First-principles data

We ran optB88-vdW on hexagonal Al₂Sc (101̄0) (space group P6₃/mmc) (13.8 Å film) (remark: doubtful: it includes the strain energy of another functional's geometry) and found that its surface energy is 1.41 J/m².
When orthorhombic SnAu₂SrS₄ (010) (space group I222) (11.4 Å film) is calculated with PBEsol+D3 (remark: doubtful: it includes the strain energy of another functional's geometry), the surface energy is 0.70 J/m².
When rhombohedral Al₂ZnLa₄ (101̄1) (space group R3̄m) (8.9 Å film) is calculated with hybrid DFT (HSE06) (remark: doubtful: it includes the strain energy of another functional's geometry), the surface energy is 0.95 J/m².
We ran DFT (r2SCAN) on the (11-20) surface of Ti6NO2 (space group P-31m) (10.2 Å film) and found that its surface energy is 2.75 J/m².
When 9R Cu (0001) (12.4 Å film) is calculated with PET-OMat-S (machine-learned potential), the surface energy is 1.40 J/m². When Cu (Fm-3m) is measured, the mean surface energy is 1.67 J/m² (solid-vapour, used for boundary data at 1065 C).
We ran DFT (PBEsol) on monoclinic Y₅CS₅ (100) (space group C2/m) (11.5 Å film) and found that its surface energy is 1.38 J/m².
We ran DFT (PBEsol) on orthorhombic AlCo₂Zr₂ (100) (space group Immm) (4.0 Å film) and found that its surface energy is 2.05 J/m².
When orthorhombic Al₃Ni₅ (100) (space group Pbam) (4.9 Å film) is calculated with DFT (PBEsol), the surface energy is 2.44 J/m².
We ran HISS on rhombohedral CrInO₃ (101̄1) (space group R3̄) (8.6 Å film) (remark: doubtful: it includes the strain energy of another functional's geometry) and found that its surface energy is 2.40 J/m².
When cubic Mo₃Ta (110) (space group Fm3̄m) (13.4 Å film) is calculated with EAM (force field), the surface energy is 2.21 J/m².
When cubic GaZnScCa (110) (space group F4̄3m) (7.3 Å film) is calculated with DFT-LDA (remark: doubtful: it includes the strain energy of another functional's geometry), the surface energy is 1.23 J/m².
We ran AM05 on rhombohedral Ga₄HgAs₄S (112̄0) (space group R3m) (6.0 Å film) (remark: doubtful: it includes the strain energy of another functional's geometry) and found that its surface energy is 0.57 J/m².
We ran r2SCAN+SOC on cubic SnRa₂ (111) (space group Fm3̄m) (9.8 Å film) and found that its surface energy is 0.30 J/m².
We ran r2SCAN+rVV10 on the (100) surface of RbAgO2 (space group Cmcm) (11.6 Å film) and found that its surface energy is 0.31 J/m².
We ran hybrid DFT (HSE06) on tetragonal Ir₃Hf₂Mg (110) (space group P4/mmm) (8.9 Å film) (remark: doubtful: it includes the strain energy of another functional's geometry) and found that its surface energy is 1.96 J/m².
When tetragonal BeMgSe₂ (110) (space group I4̄2d) (10.0 Å film) is calculated with hybrid DFT (HSE06), the surface energy is 0.48 J/m².